Computed values

With optB88-vdW//rev-vdW-DF2, we obtain for the reaction BH2* → BH* + H* on Rh(100) (remark: not checked against measurements) an energy change of the surface reaction, each species adsorbed on its own of -0.26 eV.

With r²SCAN, we obtain for a Zr substitutional on Zn in sphalerite (ZnS) a Q_Bader(Zr), q = +2 of 2.15 e, a Q_Bader(Zr), q = +1 of 1.86 e and a Q_Bader(Zr), q = 0 of 1.52 e.

With harmonic transition-state theory on RPBE//rev-vdW-DF2, we obtain for *(CH3)2NNH2 → *CH3N(CH2)NH2 + *H on PF3*-precovered Ru(0001), 2.9 PF3* nm⁻² (slab cell with a surface area of 1.02 nm²) (remark: may be too fast, as any rise to the separated fragments isn't counted) a log10 of the forward rate coefficient in s⁻¹ at 200 °C of 5.0, a log10 of the forward rate coefficient in s⁻¹ at 300 °C of 6.4 and a log10 of the forward rate coefficient in s⁻¹ at 400 °C of 7.3.

Calculations on the reaction Al(C2H5)2(Cp)* → Al(C2H5)2* + (Cp)* on Al/Ir-terminated IrAl(110) with r2SCAN+rVV10//rev-vdW-DF2 (remark: the same calculation in rev-vdW-DF2 missed its lab check; an adsorbate's ring lies on the surface, and has nearly left its metal) yield a forward barrier E_a,fwd, referenced to the adsorbed reactant of 1.04 eV.

With HSE06, we obtain for a substitutional Au atom neighboring a substitutional In atom in diamond cubic Si (charge -1, spin 1/2, about Cs symmetry, nucleus: Si with 3 Si at 2.32 to 2.35 Å and 1 Au at 2.35 Å, 4.13 Å from the atom with the most spin) (remark: rough, as it's sensitive to the k-mesh; the isotropic part lacks core polarization) a ²⁹Si isotropic hyperfine coupling constant of 25.1 MHz and a b(²⁹Si) (A∥ = a + 2b) of 1.15 MHz.

With r2SCAN + harmonic transition-state theory, we obtain for near-interface Ge dangling bond (back bonds: 2 Ge, 1 O) in Al2O3 on Ge(001) (0.9 Å into the Ge from interface 1, the upper (001) face of Ge against Al2O3, total charge 0, reaction: Ge• + HCl → Ge-Cl + H) (remark: one path at one site in one model; the released atom ends up bonded, not free; only H's modes are counted, with one too many at the saddle; no tunnelling; not checked against measurements) a forward H/D kinetic isotope effect at 125 °C of 2.0, a forward H/D kinetic isotope effect at 400 °C of 1.4, a hydrogen/deuterium rate ratio of the back reaction at 125 °C of 1.4 and a hydrogen/deuterium rate ratio of the back reaction at 400 °C of 1.2.

Calculations on a Ga atom (bonded to 4 O at 1.80 to 1.89 Å; 3.4 Å from the defect's centre; 3.4 Å into the amorphous InGaZnO4 from the interface) at an O vacancy with added F (charge +1; 4.0 Å into the amorphous InGaZnO4 from the interface) in a stack of amorphous InGaZnO4 capped with amorphous SiO2 (model no. 2) with PBEsol ΔSCF on HSE06 geometries (remark: atoms' shifts narrowly missed their lab check; one small model of the interface; includes a wider rearrangement of the stack; atoms move off their sites) yield a Ga 2p chemical shift from the average binding energy in the bulk-like region of the amorphous InGaZnO4 in the absence of the defect of 0.14 eV, an initial-state Ga 2p CLS vs. the mean line of the defect-free a-InGaZnO4 interior of 0.14 eV and a final-state shift ΔE_FS(Ga 2p) vs. the mean line inside a-InGaZnO4 without the defect of 0.00 eV.

Calculations on a F substitutional on O neighboring an O monovacancy in hexagonal La2O3 [No. 164] (charge -1, spin 1, on the O site with 6 La at a mean 2.73 Å and the O site with 4 La at a mean 2.39 Å, about Cs symmetry, nucleus: F with 6 La at 2.67 to 2.95 Å and 3 O at 2.96 to 3.06 Å, part of the defect, 4.91 Å from the atom with the most spin) with r2SCAN on HSE06 geometries (remark: in a test radical the isotropic part was over 25% off the all-electron value) yield a ¹⁹F isotropic hfc constant of 33.2 MHz and a ¹⁹F axial hyperfine parameter (A∥ − a_iso)/2 of 6.48 MHz.

Calculations on a Ga substitutional on In neighboring a Mg substitutional on In in bixbyite In2O3 [No. 206] (charge 0, spin 1/2, on the In site with 6 O at a mean 2.18 Å and the In site with 6 O at a mean 2.19 Å, about C1 symmetry, nucleus: In with 6 O at 2.11 to 2.33 Å, 2.33 Å from the atom with the most spin) with r2SCAN on HSE06 geometries (remark: a lower, rearranged state exists) yield an e²Qq/h of ¹¹⁵In of 177 MHz and a spin density integrated over the atom's Voronoi cell of -0.005 electrons.

With ωB97M-V/SMD//B3LYP-D4, we obtain for the oxidation of the Ge-Ge bond in the GeH(GeH3)2-GeH3 cluster (a model for germanium) by CH3C(O)OOH in the presence of HF in aqueous medium (concerted oxidation pathway, 3 extra explicit waters, 1 mol L⁻¹ pre-associated etchant) (remark: this method missed its lab check; probably too high, as this functional overestimates saddles with a long O-O bond) a relative Gibbs energy of the TS referenced to separated reactants (2 Ge-O bonds formed, Ge-Ge bond broken, O-O bond broken, H transferred, 25 °C) of 146.5 kJ mol⁻¹.

Calculations on water-induced Al–O bond scission in aqueous AlCl2(H2O)-OAl(OH)2(H2O) (a molecular model of Al2O3) (hydrolytic cleavage in neat water with 3 additional explicit waters) with ωB97M-V/SMD//B3LYP-D4 (remark: this method missed its lab check; the change with temperature is unreliable; the metal has fewer neighbors than in many solids, so may react far more easily than its film; the metal may hold too few waters; ωB97M-V's barriers on metals are below measured ones; forms with a further bridge, which can be much lower, were left out) yield a Gibbs free energy barrier at 80 °C (largest rise from the reactants or any preceding minimum) of 47.9 kJ mol⁻¹, a log10 of the per-bond transition state theory rate in s⁻¹ at 80 °C in pure H2O of 5.8, a Gibbs free energy barrier at 160 °C (largest rise from the reactants or any preceding minimum) of 48.4 kJ mol⁻¹ and a log10 of the per-bond transition state theory rate in s⁻¹ at 160 °C in pure H2O of 7.1.

Calculations on a Ga substitutional on Al neighboring the H interstitial in α-Al2O3 (charge 0, spin 1/2, about C3 symmetry, nucleus: Al with 6 O at 1.85 to 1.99 Å, 2.79 Å from the atom with the most spin, mean of 6 alike) with PBEsol on HSE06 geometries (remark: this charge is never the stable one) yield a quadrupole coupling constant C_Q(²⁷Al) of 1.80 MHz and a spin density integrated over the atom's Voronoi cell of 0.000 electrons.

With r2SCAN ΔSCF, we obtain for an In substitutional on Hf neighboring a Ta substitutional on Hf in monoclinic HfO2 [No. 14] (charge 0, atom: O with 1 Ta at 1.93 Å, 1 Hf at 2.08 Å and 1 In at 2.29 Å, 1.9 Å from the defect) (remark: such values missed their lab check) an O 1s XPS chemical shift vs. the equivalent site in the defect-free crystal of 0.05 eV, an O 1s core-level binding energy shift relative to the average over O sites in the perfect crystal of -0.20 eV, an O 1s BE shift due to initial-state effects, relative to the same lattice site in the pristine bulk of 0.25 eV and a screening contribution to the O 1s binding-energy shift with respect to the corresponding site in the pristine crystal of -0.20 eV.

With HISS, we obtain for substitutional Cl at the O site in a-InGaZnO with In:Ga:Zn = 2:2:1 (remark: a learned potential made the glass; not checked against measurements; a lower hop is often missed; one hop doesn't show how mobile it is; the sites that gave a value needn't be typical) a site-to-site standard deviation of the lowest single-hop migration barrier of Cl in charge state +1 of 0.56 eV.

With r2SCAN+rVV10, we obtain for zinc-blende-phase ZnO alloyed with Se on 4.17% of the anion sublattice (Zn48O46Se2 supercell, cell shape and volume relaxed to zero stress) (remark: not checked against measurements) an energy referenced to the wurtzite polymorph of 17.4 meV per formula unit.

With r²SCAN, we obtain for missing O atom near the interface of amorphous ZrO2 with amorphous Al2O3 (within a-Al2O3, 4.1 Å beyond interface 1, first shell of 3 Al) (remark: one site in one model; shallow levels aren't counted; a nearby site is lower; a lower state of another sort isn't counted; includes a wider rearrangement of the stack; a lower structure may be missing) a stable defect charge at E_F − E_V = 0, with E_V that of a-ZrO2 of 2 e and a stable charge state at the CBM of amorphous ZrO2 of 0.00 e.

With r2SCAN with semicore states, we obtain for an O atom (bonded to 3 Ga at 1.88 to 1.97 Å) in amorphous gallium zinc oxide with an atomic Ga:Zn ratio of 1:1 (pristine, quenched model 5) (remark: such values missed their lab check; a learned potential made the glass) a ¹⁷O quadrupolar coupling constant C_Q of 5.88 MHz.

Calculations on an In atom (neighbours O at 2.18, 2.20, 2.22, 2.26 and 2.32 Å; H at 1.78 Å; nearest metal In at 3.08 Å; 1.78 Å from the defect) at interstitial H (charge -1; as H on metal; nearest metals In at 1.8 Å, In at 2.3 Å, In at 2.5 Å, In at 3.1 Å and In at 3.1 Å) in amorphous indium zinc oxide with an atomic In:Zn ratio of 5:1 with r2SCAN ΔSCF (remark: not checked against measurements; a learned potential made the glass; usually not the lowest form at this charge; includes a lasting rearrangement of the glass; without the cell's charged background, about 0.2 eV higher per unit of positive charge) yield an In 3d core-level binding energy shift relative to the In average in the defect-free film of 0.07 eV.

With HSE06, we obtain for a Be substitutional on Si neighboring the F interstitial in 4H-SiC (ground-state structure at each charge state q) (remark: it may have changed its form; not checked against measurements) a strain-induced shift in formation energy for the lowest-energy defect orientation, uniaxial stress along [100], +1% strain, q = -1, E_F = E_VBM of -61 meV.

Calculations on the etch step (*N)SiF3 + HF(g) + HF(g) → *NH + HF(g) + SiF4(g) (HF breaking the last Si-N back bond, with a second HF as the proton's relay; once the site has reacted with 2 HF) on amorphous Si3N4 with 4.3 NH2 and 4.3 NH per nm² (initial first coordination shell of one Si: F at 1.58, 1.58, 1.58 Å and N at 1.67 Å, in-plane cell area 1.16 nm²) with r2SCAN+rVV10 (remark: not checked against measurements; a proton is already shared or passed in the adsorbed state; one patch of a glass that a learned potential made; one site of one small amorphous model; the surface is metastable, as it has a lower form) yield a pre-reaction coadsorption energy of both molecules, negative when bound of -1.77 eV.

Calculations on a single interstitial Re atom in a-Mo2C (initially placed in the largest voids and relaxed, averaged over sites) with r²SCAN (remark: a learned potential made the glass) yield a Bader charge of Re at the transition state of the easiest hop of -0.16 e, a QTAIM atomic volume of Re at the saddle point of the hop with the smallest migration barrier of 17.1 Å3, a magnetic moment of Re at the saddle point of the jump with the lowest migration barrier of 0 Bohr magnetons and a nearest-neighbour distance of Re at the saddle point of the lowest-barrier hop of 2.08 Å.

With RPBE//rev-vdW-DF2, we obtain for cleavage of H from cyclo[CCH2CHCHCHCHCH2CH]*, yielding cyclo[CCCH2CHCHCHCHCH2]* and H*, on the (101) facet of Al/Cu-terminated θ-CuAl2 (remark: the surface itself rearranges) a forward barrier E_a,fwd, referenced to the adsorbed reactant of 1.17 eV.

Calculations on a Zn monovacancy neighboring the H interstitial in zinc-blende ZnTe (ground-state structure at each charge state q) with HSE06 (remark: not checked against measurements) yield a formation energy relative to the unstrained crystal at -1.5% hydrostatic volume strain, charge -1, Fermi energy at the valence band edge of -40 meV, a formation energy relative to the unstrained crystal at +1.5% hydrostatic volume strain, charge -1, Fermi energy at the valence band edge of 29 meV, a strain-induced change in formation energy of the defect in charge state -1 with the Fermi level at the valence band maximum, most favourable orientation, (001) biaxial strain of -2% of -124 meV, a strain-induced change in formation energy of the defect in charge state -1 with the Fermi level at the valence band maximum, most favourable orientation, (001) biaxial strain of +2% of -77 meV, a strain-induced shift in formation energy for the lowest-energy defect orientation, uniaxial stress along [110], -1% strain, q = -1, E_F = E_VBM of -66 meV and a strain-induced shift in formation energy for the lowest-energy defect orientation, uniaxial stress along [110], +1% strain, q = -1, E_F = E_VBM of -22 meV.

Calculations on the reaction Si-O + HBr → Si-Br + H-O of one molecule with one Si-O bond in OH-containing amorphous SiO2 (OH/Si molar ratio 1/6, cell composition Si36O75H6) (for cleavage of one 1.64 Å bond selected for a low transition-state energy, where the attacked Si has 4 O neighbors and the departing O has 2 Si neighbors, with an Si–O–Si angle of 125°) with PBE0-D3(BJ) on r2SCAN+rVV10 geometries (remark: barely checked against measurements; the glass is a bond-switching model; probably about 0.2 eV too low, to judge by coupled cluster on molecules; the highest of 2 saddles; a higher saddle may lie on the way) yield a ΔE‡ (relative to the separated gas molecule and glass) of 0.60 eV and an energy barrier relative to the most stable pre-reaction complex at the bond of 1.11 eV.

Calculations on a C atom (bonded to 2 H and 2 C; one of 2 alike) of intact adsorbed tricarbonyl(1,3-cyclohexadiene)ruthenium on clean Cu(111) (areal coverage of 1.14 per square nanometer) with r2SCAN+rVV10 (remark: partly dissociated, with a bond stretched by over 18%; at best metastable, as a reacted form is lower) yield a height h above the top non-H atom of the adsorbate-free slab of 4.2 Å.

Calculations on the band of the antisymmetric C-H stretch of CH3 bonded to N (the higher in wavenumber of 2 such; 5 modes per cell) at the reacting site after the step O-H* + HfCp(NMe2)3 → O-Hf(NMe2)3* + CpH on (101) surface of α-cristobalite SiO2 with 4.9 Q³ silanols/nm² (1.6 nm² per periodic cell) with rev-vdW-DF2 (remark: such values missed their lab check in r2SCAN+rVV10; the product may have lower forms) yield a harmonic freq. (intensity-weighted avg.) of 2987 cm^-1.

Calculations on the gas-phase dissociative electron attachment e⁻ + Pt(C2Me2)(CO)2 → Pt(CO)2⁻ + MeC≡CMe (C2Me2: 2-butyne) with ωB97M-V//ωB97X-D3(BJ) (remark: not checked against measurements) yield a thermochemical threshold at 0 K of 0.41 eV.

With RPBE//r2SCAN+rVV10, we obtain for the etch reaction SrF2(s) + 2 C2H6(g) → Sr(C2H5)2(g) + 2 HF(g) of SrF2 in its bulk form [Fm-3m] (remark: only r2SCAN+rVV10 has a lab check's verdict) an overall reaction energy per removed atom of 9.05 eV.

With RPBE//rev-vdW-DF2, we obtain for IrF6 on F-precovered Ir(211) (11.0 F/nm²) (slab cell with a surface area of 1.09 nm²) (remark: the same calculation in rev-vdW-DF2 missed its lab check on clean surfaces; the layer rearranges into a higher form than its reference, and a lower one may exist; an adsorbed state may be short-lived; it binds differently on the clean surface) an adsorption energy difference from the bare surface (positive if weaker) of 3.13 eV.

With ωB97M-V/SMD//B3LYP-D4, we obtain for the aqueous oxidation of the Ge-H bond of GeH2(GeH3)-H (a cluster model of germanium) by H2O2 with F⁻ (concerted oxidation pathway, 3 extra explicit waters, 1 mol L⁻¹ pre-associated etchant) (remark: this method missed its lab check) a relative Gibbs energy of the pre-reactive complex (25 °C, separated reactants as zero) of 23.5 kJ mol⁻¹ and a free energy of the product complex with respect to the isolated reactants at 25 °C of -339.4 kJ mol⁻¹.

With PBEsol on r2SCAN+rVV10 geometries, we obtain for a free-standing (111) film of 6 cation layers cut from cubic (fluorite, Fm-3m) CeO2 (1×2 cell, bare, doped with 2 Y for Ce and 1 O vacancy per 102 Å² cell, dopants in the outermost cation layer) (remark: not checked against measurements) a solution energy (taking up bixbyite Y2O3 and giving off fluorite CeO2) of 0.287 eV per Y and a doping-induced shift of the dopant-side vacuum level relative to the far-side vacuum level of -0.30 eV.

Calculations on the F interstitial in wurtzite GaN [No. 186] (q = +1) with r²SCAN (remark: its structure depends on the supercell's size) yield a shortest F–N interatomic distance of 1.53 Å, a shortest F–Ga interatomic distance of 1.92 Å, a distance from F to each of its 2nd to 3rd closest Ga neighbors of 2.43 Å and a distance from F to each of its 2nd to 3rd closest N neighbors of 2.54 Å.